Computed values

compound, symmetry, system, functional, a_iso(¹⁴N) [MHz], dipolar hyperfine coupling T of ¹⁴N (A∥ = A_iso + 2T) [MHz], ¹⁴N nuclear quadrupole coupling constant [MHz], N↑ − N↓ in the atom's Voronoi cell [electrons]
wurtzite AlN, P63mc, "Ge on Al's site next to a vacancy of N, charge -3, spin 1/2, about Cs symmetry, nucleus: N with 4 Al at 1.80 to 2.14 Å, 3.0 Å from the atom with the most spin", DD-PBE0 on HSE06 geometries, 4.86, 1.08, -0.52, 0.022